Simulation summary

With RPBE, we obtain for interfacial diffusion of Mg at the Cu(111)/α-Al2O3(0001) coincidence interface with Al termination (periodic interface cell with 13:4 surface cells, 13.9° between the lattices, Al2O3 strain -4.2% × -4.2%) (remark: the same calculation in r2SCAN missed its lab check; an idealized interface; metastable, as the host can rebuild around the defect; the cell's two interfaces act on each other across the thin layer) a migration barrier of the pair of substitutional Mg and a vacancy on Cu sites (along [-101]) of 1.46 eV, a migration barrier of the pair of substitutional Mg and a vacancy on Cu sites (along [1-21]) of 1.46 eV, a migration barrier of the Mg interstitial or interstitialcy (along [-101]) of 1.17 eV and a migration barrier of the Mg interstitial or interstitialcy (along [1-21]) of 1.17 eV.